DFT results

Q: What does HSE06 give for Ag_Si in c-silicon (charge +1, spin 1, about Cs symmetry, nucleus: Si with 4 Si at 2.35 to 2.38 Å, 6.75 Å from the atom with the most spin, mean of 2 alike) (remark: the ground state is unsure; the isotropic part lacks core polarization)?
A: The isotropic hyperfine interaction with the ²⁹Si nucleus is -6.39 MHz and the anisotropic ²⁹Si hyperfine constant b (A∥ = a + 2b) is -1.60 MHz.

Q: What does PBEsol on HSE06 geometries give for the (Si_C + Ti_Si) complex in 4H-silicon carbide (4H polytype, charge +3, spin 1/2, on the quasi-cubic site of C and the quasi-cubic site of Si, about Cs symmetry, nucleus: Si with 3 C at 1.78 to 1.88 Å and 1 Ti at 2.25 Å, 2.25 Å from the atom with the most spin) (remark: the ground state is unsure; the isotropic part lacks core polarization)?
A: The isotropic hyperfine interaction with the ²⁹Si nucleus is 11.5 MHz and the anisotropic ²⁹Si hyperfine constant b (A∥ = a + 2b) is 1.82 MHz.

Q: What does PBEsol on HSE06 geometries give for the (Hf_Si + Zr_Si) complex in quartz (silicon dioxide) (P3221, trigonal) (charge +1, spin 1/2, about C1 symmetry, nucleus: Si with 4 O at 1.61 Å, 4.21 Å from the atom with the most spin) (remark: the isotropic part lacks core polarization)?
A: The isotropic hyperfine interaction with the ²⁹Si nucleus is -0.13 MHz and the anisotropic ²⁹Si hyperfine constant b (A∥ = a + 2b) is -0.27 MHz.